{"compound": "CH₂NC(CH₃)NCH₂ on Ni-terminated δ-Ni₂Si(100), indexed with b < a < c", "method": "optB88-vdW//rev-vdW-DF2", "remark": "the same calculation in rev-vdW-DF2 missed its lab check", "formation energy (against CH4(g), NH3(g) and H2(g)) [eV]": 4.17}
{"compound": "amorphous InGaZnO₄", "system": "O atom (bonded to 3 In; to 4 In without the defect; 3.77 Å from the defect) at an O vacancy (charge +2; the missing O was bonded to 2 In and 2 Zn; nearest metals Zn at 2.2 Å, In at 2.4 Å, In at 2.4 Å, Ga at 3.0 Å and Zn at 3.5 Å)", "method": "r2SCAN meta-GGA", "remark": "not checked against measurements; a learned potential made the glass; includes a lasting rearrangement of the glass; without the cell's charged background, about 0.2 eV higher per unit of positive charge; with the core hole its sign may differ", "initial-state O 1s binding-energy shift (relative to its element's mean in the defect-free film) [eV]": -0.57, "initial-state O 1s binding-energy shift (relative to the same atom without the defect) [eV]": -0.21}